Calculated properties

We ran r2SCAN on r2SCAN+rVV10 geometries on free-standing α-Al2O3 in the corundum structure (R-3c, (0001) slab, thickness = 7 cation layers) (orientation referred to a 4.8 × 4.8 × 13.0 Å cell, 2×2 in-plane repeat, clean slab, 2 Ca replacing Al and 1 O vacancy per 78 Å² lateral cell, dopants at the surface cation layer) (remark: the same calculation in r2SCAN+rVV10 missed its lab check; includes a lasting rearrangement of the host with the dopants in the middle) and found that its ΔE_seg(Ca) relative to the middle of the film, < 0 if favorable is -1.934 eV per Ca.